{"compound": "bare Al(111) surface", "system": "ordered monolayer of the carboxylic acid C13H26O2 (R-COOH → RCOO* + ½ H2, R = dodecyl), coverage 4.84 molecules nm⁻², 1 per surface cell", "method": "rev-vdW-DF2", "remark": "this kind of calculation missed its lab check; such tilts were far too large", "chain tilt angle from the surface normal [deg]": 35}
{"compound": "H-saturated diamond(111) with a single H bonded to each surface C atom", "system": "ordered monolayer of the alkene C14H28 (C-H* + R-CH=CH2 → C-CH2CH2R*, R = dodecyl), coverage 3.65 molecules nm⁻², 1 per surface cell", "method": "rev-vdW-DF2", "remark": "this kind of calculation missed its lab check; such tilts were far too large", "chain tilt angle from the surface normal [deg]": 51}